According to PBEsol, TaW2Co (Fm-3m) (remark: not the ground state; without LO-TO splitting) has a highest-frequency Γ mode without LO–TO splitting of 207 1/cm.

According to PBEsol, rhombohedral TlLaS₂ (R3̄m) has a lowest zone-centre optic mode frequency (negative when imaginary) of 45.81 1/cm, an ε∞ (isotropic average) of 7.267, a zero-frequency electronic refractive index (directional average) of 2.696 and a signed birefringence (nε − nω) of 0.012.

At the r²SCAN level, tetragonal ordered Ga₀.₅Al₀.₅Te (I4/mcm) shows a reciprocal of the direction-averaged inverse hole effective mass of 0.385 m_e.

According to PBEsol, rhombohedral MnTiO₃ (R3c) (remark: not the ground state) has a total magnetic moment per atom of 1.0 Bohr magnetons per atom.

At the MACE-MPA-0 (machine-learned potential) level, monoclinic Al₆GaNP₆ (Cm) (remark: without LO-TO splitting) shows a highest-frequency Γ mode without LO–TO splitting of 573 1/cm.

According to r²SCAN, tetragonal ordered Hf₀.₂Zr₀.₈N (I4/mmm) (biaxial ε∥ = +1.2%, (001) plane) has an average DOS within approximately ±0.2 eV of the Fermi level of 0.329 states/eV per atom, an E_strain of 5.999 meV atom⁻¹ and a half-trace of the in-plane stress tensor (compression negative) of 6.670 GPa.

According to HSE12+SOC, hexagonal Al₂Cu₃Ta (P6₃/mmc) has an average DOS within approximately ±0.4 eV of the Fermi level of 0.234 states/eV per atom.

At the PBEsol level, rhombohedral Ir₃Ge₄ (R3̄m) shows an average DOS within approximately ±0.2 eV of the Fermi level of 0.365 states/eV per atom.